Relaxed structures from a DFT study of these cases:
- an O vacancy with added 2 H near the interface of amorphous SiO2 on amorphous InGaZnO4 (model 2)
- an O vacancy near the interface of amorphous SiO2 on amorphous InGaZnO4 (model 2)

They can include metastable forms and reference structures, such as a clean host or a free molecule. Learned potentials proposed many of the starting structures, and made any amorphous part.

A periodic cell (Ga20In20O149Si35Zn20, charge +2), relaxed in r2SCAN:
244
Lattice="11 0 0 0 11 0 0 0 26.7144" pbc="T T T"
O 1.397 7.033 0.007
In 0.008 8.989 0.135
O 3.785 9.198 0.191
O 6.61 1.162 0.293
Zn 8.495 0.897 0.519
O 7.25 3.656 0.461
O 6.57 6.747 0.569
O 6.822 9.33 0.831
Zn 5.466 10.684 0.829
O 9.691 10.531 0.905
Zn 10.476 3.78 1.032
Ga 2.351 10.84 1.102
Zn 2.731 7.757 1.291
O 1.225 1.235 1.431
O 9.887 7.866 1.507
O 9.371 2.307 1.583
O 3.972 6.36 1.691
O 1.471 9.374 1.792
O 4.006 0.19 1.913
O 8.949 5.222 1.933
O 0.824 4.476 2.247
Zn 10.899 6.442 2.247
Zn 1.983 2.62 2.346
In 8.519 9.238 2.284
Zn 10.507 0.872 2.44
In 7.799 3.376 2.586
In 5.761 6.698 2.55
O 1.592 7.062 2.956
O 3.399 3.463 3.146
In 2.865 5.438 3.25
O 7.534 7.626 3.41
O 6.514 2.064 3.502
O 8.929 10.932 3.472
O 6.716 5.1 3.615
Ga 4.514 10.415 3.558
Ga 8.514 5.924 3.709
Ga 1.628 8.768 3.668
O 3.51 8.902 3.804
O 6.335 10.237 3.791
O 0.505 2.004 3.888
Zn 4.737 2.499 4.125
In 0.041 4.007 4.159
O 9 3.933 4.345
O 10.238 6.306 4.297
O 4.465 6.38 4.43
Ga 7.325 0.732 4.508
O 0.864 10.176 4.634
O 3.823 0.729 4.655
Zn 1.849 0.968 4.759
Zn 6.896 8.672 5.111
Zn 9.909 10.8 5.222
O 1.622 4.879 5.268
Ga 5.736 5.23 5.336
Ga 3.702 7.815 5.492
O 1.747 7.925 5.575
O 8.703 1.313 5.698
O 4.564 3.746 5.71
O 8.546 9.383 5.905
O 5.085 9.053 6.01
O 6.626 6.8 6.14
In 0.242 6.463 6.238
O 6.243 1.017 6.289
Ga 2.779 3.779 6.277
O 2.273 1.982 6.402
In 8.977 3.301 6.445
O 7.027 4.292 6.407
Ga 1.107 9.557 6.535
In 4.435 0.043 6.619
O 0.009 0.055 6.918
O 9.518 5.4 7
O 3.917 6.745 7.044
Zn 6.087 2.809 7.292
Ga 7.736 5.864 7.323
O 2.726 9.947 7.288
Zn 7.897 0.566 7.42
Ga 0.807 1.577 7.526
O 10.834 3.122 7.468
Zn 5.543 7.758 7.548
O 10.873 8.386 7.482
Ga 9.028 8.866 7.582
O 2.761 4.205 8.052
O 8.004 2.401 8.169
O 1.034 6.16 8.266
Ga 2.954 6.073 8.443
O 8.18 7.45 8.374
O 4.421 0.674 8.641
O 8.377 10.204 8.698
Zn 0.158 4.49 8.838
Zn 3.32 2.534 8.926
O 5.364 3.129 9.037
O 1.645 1.463 9.147
O 7.197 5.274 9.062
O 5.398 8.821 9.062
In 3.506 9.774 9.238
Ga 0.633 7.873 9.289
O 2.55 7.799 9.581
O 4.232 5.889 9.818
Ga 8.695 6.211 9.84
Ga 8.591 2.771 9.858
Ga 5.658 4.711 9.941
O 0.477 9.636 10.049
Zn 9.775 10.591 10.037
O 9.937 1.536 10.139
O 9.489 4.435 10.18
O 10.281 7.141 10.27
In 6.919 8.926 10.427
In 5.283 1.405 10.48
Ga 0.657 1.991 10.581
O 1.015 3.834 10.812
O 3.66 2.646 10.896
O 7.343 2.186 11.124
O 3.45 10.623 11.116
Ga 3.705 7.114 11.189
O 7.839 7.117 11.212
O 6.054 10.671 11.363
O 8.671 9.748 11.507
Ga 2.706 3.923 11.691
O 5.887 4.759 11.772
In 1.53 10.123 11.782
Zn 10.542 4.689 11.946
O 5.309 7.921 11.912
O 0.863 1.103 12.147
O 2.988 5.687 12.245
In 9.621 7.965 12.279
O 2.694 8.275 12.309
In 7.61 0.422 12.481
Zn 6.897 3.408 12.709
In 6.668 6.411 12.828
In 4.351 9.688 12.829
O 10.751 6.32 12.858
Zn 1.442 7.045 13.179
O 0.286 9.065 13.324
O 6.165 1.848 13.512
O 2.524 3.428 13.454
O 8.073 4.759 13.526
O 10.326 3.476 13.591
O 9.034 0.747 13.824
O 2.431 10.485 13.838
In 0.905 2.098 13.939
O 8.131 7.599 13.85
O 5.584 10.494 14.247
In 3.438 5.06 14.295
O 5.261 6.187 14.465
Si 1.128 9.84 14.521
Si 9.169 4.115 14.565
Si 5.602 1.015 14.802
O 0.165 0.055 15.028
O 2.135 6.498 15.048
Si 9.522 10.997 15.14
O 4.156 1.585 15.283
O 8.89 9.542 15.317
O 8.299 3.033 15.4
Si 8.152 8.123 15.381
O 4.005 8.214 15.65
O 9.863 5.033 15.726
O 1.596 2.428 15.783
Si 5.276 7.208 15.765
O 1.422 8.897 15.791
O 6.6 8.088 15.87
O 6.616 1.158 16.07
Si 2.494 7.727 16.055
Si 3.118 2.405 16.195
O 3.745 4.011 16.231
O 9.212 0.809 16.488
Si 8.008 1.873 16.482
O 8.96 7.296 16.491
Si 9.423 5.864 17.048
O 5.016 6.22 17.025
Si 4.65 4.707 17.445
O 5.975 3.838 17.576
O 2.492 7.363 17.616
O 3.14 1.919 17.725
O 8.206 5.142 17.831
O 8.053 2.465 17.982
O 10.577 6.115 18.154
Si 7.387 3.87 18.374
O 0.729 0.757 18.498
O 3.855 4.664 18.828
Si 2.02 1.724 18.863
Si 2.568 7.805 19.167
O 2.967 9.362 19.348
O 9.828 9.753 19.31
O 1.426 3.126 19.389
Si 10.854 10.993 19.64
Si 10.848 6.486 19.713
O 1.138 7.448 19.81
O 2.903 0.978 20.016
O 7.198 3.929 19.956
O 3.676 6.976 19.987
Si 3.845 5.404 20.276
O 9.665 7.361 20.412
O 9.965 1.053 20.514
O 0.086 5.099 20.531
Si 2.572 10.466 20.464
Si 9.278 8.912 20.627
Si 1.241 3.982 20.747
O 0.983 10.382 20.657
O 7.689 8.971 21.049
O 2.626 4.751 21.105
O 5.219 5.255 21.076
Si 6.583 4.45 21.34
Si 9.461 0.446 21.937
O 0.931 2.934 21.944
O 9.855 9.83 21.895
O 3.323 10.207 21.866
O 7.84 0.41 22.116
O 7.654 5.396 22.055
O 6.221 3.168 22.258
Si 7.329 9.87 22.373
O 5.735 9.787 22.628
Si 4.432 10.637 22.909
O 4.742 1.185 23.126
O 10.16 1.295 23.117
Si 0.567 2.084 23.25
Si 8.458 5.636 23.427
O 9.086 7.138 23.417
Si 5.449 2.605 23.523
O 9.768 4.652 23.462
O 1.672 0.903 23.58
O 7.972 9.456 23.797
O 4.226 3.55 24.052
O 0.987 5.763 24.415
Si 9.026 8.397 24.42
O 3.696 10.215 24.44
O 0.548 3.093 24.525
Si 10.875 4.585 24.623
O 7.536 5.373 24.705
O 6.46 2.434 24.785
Si 2.399 0.482 24.941
O 3.188 7.389 24.91
O 10.434 8.939 24.905
O 5.62 8.435 25.295
Si 4.02 8.695 25.404
Si 3.601 3.404 25.543
Si 2.102 6.244 25.496
O 2.974 1.845 25.61
O 8.219 7.888 25.789
O 2.787 4.766 25.899
O 1.676 10.586 26.035
O 10.188 4.724 26.103
Si 6.266 2.65 26.39
Si 6.752 8.123 26.44
In 8.195 5.501 26.626
O 4.767 3.206 26.657

A periodic cell (Ga20In20O149Si35Zn20), relaxed in r2SCAN:
244
Lattice="11 0 0 0 11 0 0 0 26.7144" pbc="T T T"
O 4.741 3.155 0.014
In 8.486 5.669 0.094
O 6.912 1.385 0.164
In 10.989 8.768 0.236
O 7.252 3.891 0.452
Zn 0.265 3.486 0.558
O 6.829 6.881 0.647
Ga 2.378 10.547 0.795
Zn 5.801 0.105 0.888
O 6.658 9.388 0.912
O 9.721 10.343 0.983
O 9.684 7.53 1.221
Zn 2.729 7.606 1.198
O 9.755 2.315 1.291
O 1.494 0.955 1.569
Zn 2.756 2.363 1.603
O 4.095 0.129 1.692
O 4.007 6.277 1.659
O 1.481 9.21 1.768
O 9.009 5.164 2.083
Zn 10.602 0.699 2.235
O 0.893 4.457 2.18
In 8.422 9.178 2.227
Zn 10.809 6.273 2.305
In 8.094 3.227 2.357
In 5.802 6.611 2.518
O 1.547 6.936 2.897
O 3.443 3.287 3.065
In 2.828 5.274 3.13
O 6.68 2.03 3.325
Ga 4.518 10.327 3.348
O 7.505 7.61 3.423
O 8.922 10.82 3.468
O 6.742 5.049 3.648
Ga 1.668 8.648 3.601
O 3.554 8.803 3.695
O 6.319 10.201 3.709
Ga 8.493 5.838 3.789
In 0.158 3.624 3.906
O 0.247 1.594 3.984
Zn 4.904 2.453 4.007
O 9.155 3.886 4.321
O 10.105 6.54 4.347
Ga 7.382 0.649 4.378
Zn 1.96 0.898 4.44
O 4.424 6.257 4.385
O 3.881 0.666 4.464
O 0.957 10.062 4.585
Zn 10.136 0.12 5.022
O 1.58 4.693 5.126
Zn 6.861 8.659 5.064
Ga 5.742 5.165 5.299
Ga 3.718 7.712 5.415
O 1.786 7.816 5.528
O 8.671 1.299 5.618
O 4.605 3.645 5.614
O 5.041 8.99 5.96
Ga 2.806 3.657 6.136
In 0.258 6.357 6.095
O 6.629 6.734 6.128
O 8.278 9.539 6.063
O 6.2 0.982 6.186
O 2.299 1.857 6.239
In 8.992 3.226 6.369
O 7.054 4.233 6.393
Ga 1.096 9.496 6.438
In 4.381 0.017 6.474
O 10.992 10.998 6.855
O 3.943 6.683 7.012
O 9.547 5.313 7.073
Zn 7.881 0.38 7.243
Zn 6.127 2.703 7.237
O 2.695 9.93 7.232
Ga 7.733 5.797 7.31
Ga 0.864 1.5 7.418
O 10.852 3.024 7.372
O 10.86 8.338 7.415
Zn 5.545 7.731 7.489
Ga 9.031 8.834 7.543
O 2.808 4.122 7.902
O 8.022 2.262 8.108
O 1.045 6.107 8.169
O 8.206 7.398 8.345
Ga 2.949 5.967 8.355
O 4.428 0.631 8.549
Zn 10.926 4.536 8.592
O 8.367 10.126 8.755
Zn 3.333 2.51 8.86
O 5.396 3.081 8.984
O 5.402 8.747 9.04
O 1.654 1.452 9.077
O 7.18 5.251 9.06
In 3.523 9.732 9.148
Ga 0.64 7.827 9.208
O 2.553 7.762 9.53
Ga 8.586 2.707 9.782
O 4.149 5.772 9.803
Ga 8.695 6.187 9.815
Ga 5.636 4.662 9.905
O 0.485 9.591 10.007
Zn 9.815 10.585 9.997
O 9.953 1.519 10.136
O 9.488 4.393 10.12
O 10.312 7.084 10.233
In 7.024 8.966 10.276
In 5.284 1.357 10.39
Ga 0.679 2.01 10.514
O 3.689 2.642 10.839
O 1.042 3.811 10.867
O 3.468 10.6 11.036
O 7.347 2.167 11.086
Ga 3.676 7.095 11.121
O 7.86 7.139 11.175
O 6.08 10.638 11.296
O 8.716 9.757 11.507
Ga 2.745 3.916 11.664
O 5.89 4.758 11.739
In 1.545 10.122 11.723
Zn 10.579 4.69 11.898
O 5.278 7.878 11.862
O 0.886 1.108 12.092
O 2.972 5.695 12.236
In 9.639 7.962 12.242
O 2.681 8.278 12.267
In 7.618 0.413 12.43
Zn 6.903 3.403 12.655
In 4.379 9.666 12.735
O 10.757 6.313 12.849
In 6.665 6.433 12.769
Zn 1.446 7.058 13.165
O 0.282 9.078 13.292
O 2.61 3.42 13.438
O 6.171 1.85 13.478
O 8.061 4.75 13.517
O 10.325 3.474 13.603
O 8.143 7.607 13.831
O 2.421 10.508 13.786
O 8.959 0.738 13.856
In 0.948 2.118 13.88
O 5.577 10.491 14.183
In 3.452 5.101 14.266
O 5.267 6.238 14.421
Si 1.118 9.873 14.474
Si 9.153 4.107 14.563
Si 5.599 1.006 14.752
O 0.149 0.086 14.995
O 2.152 6.523 15.083
Si 9.507 0.007 15.153
O 4.152 1.562 15.248
O 8.271 3.047 15.425
Si 8.15 8.127 15.363
O 8.948 9.518 15.356
O 4.008 8.255 15.629
O 1.627 2.479 15.734
O 9.824 5.025 15.744
Si 5.281 7.255 15.72
O 6.585 8.164 15.814
O 1.417 8.936 15.751
O 6.589 1.155 16.044
Si 3.152 2.439 16.144
Si 2.499 7.787 16.059
O 3.849 4.018 16.167
O 9.179 0.822 16.504
Si 7.963 1.884 16.497
O 8.853 7.249 16.506
O 5.065 6.246 16.973
Si 9.364 5.836 17.072
Si 4.613 4.772 17.449
O 2.519 7.537 17.644
O 3.158 2.006 17.691
O 5.873 3.909 17.881
O 8.189 5.09 17.903
O 7.932 2.454 18.009
O 10.532 6.135 18.151
O 0.753 0.783 18.303
Si 7.356 3.86 18.535
O 3.602 4.855 18.68
Si 1.985 1.784 18.774
O 9.819 9.757 19.076
Si 2.504 7.928 19.216
O 1.329 3.168 19.295
Si 10.778 0.06 19.394
O 2.907 9.461 19.506
Si 10.798 6.548 19.701
O 1.04 7.568 19.764
O 2.818 1.075 19.973
O 9.784 1.17 20.061
O 7.316 3.913 20.15
O 3.535 7.042 20.066
Si 3.753 5.457 20.188
O 9.6 7.446 20.361
Si 9.169 9.011 20.411
O 0.102 5.171 20.524
O 0.811 10.551 20.549
Si 2.415 10.619 20.538
Si 1.202 3.977 20.698
O 5.242 5.345 20.745
O 7.551 9.034 20.677
O 2.631 4.68 21.058
Si 6.478 4.546 21.4
O 7.5 0.57 21.469
Si 9.116 0.694 21.464
O 9.584 10.091 21.621
O 0.856 2.877 21.842
O 5.419 9.94 21.942
Si 7.013 10.048 21.856
O 2.949 10.514 22.04
O 7.418 5.538 22.244
O 5.792 3.426 22.325
O 9.6 1.719 22.608
Si 4.319 10.696 22.859
O 4.817 1.196 23.125
Si 0.107 2.148 23.082
O 8.845 7.543 23.288
O 9.734 5.12 23.41
O 7.553 9.788 23.381
Si 8.358 5.986 23.489
Si 5.2 2.68 23.616
O 0.674 0.756 23.716
Si 8.653 8.89 24.151
O 0.161 3.187 24.309
O 3.839 3.289 24.286
O 1.128 5.697 24.282
O 4.086 10.047 24.309
Si 10.825 4.753 24.529
O 10.093 9.603 24.472
O 3.044 7.606 24.551
O 6.37 2.769 24.744
O 7.685 5.796 24.913
Si 10.903 0.001 24.971
Si 3.979 8.744 25.236
Si 2.179 6.428 25.276
O 5.485 8.186 25.445
O 8.086 8.523 25.634
Si 3.464 3.722 25.82
O 3.262 5.331 25.792
O 1.071 10.313 25.928
O 10.342 4.829 26.085
Si 6.332 2.823 26.372
Zn 9.355 1.008 26.515
O 2.168 3.077 26.549
O 1.371 7.107 26.515
Si 6.718 8.23 26.469
O 3.454 9.17 26.707
